Computed values

RPBE run on Re-doped Σ9 (114)[1-10] symmetric tilt grain boundary in bcc W, solute coverage of one atom per 0.85 nm² (remark: the same calculation in r2SCAN missed its lab check) finished: solute segregation energy to the lowest-energy site from a substitutional site in bulk W (negative if bound) = -0.73 eV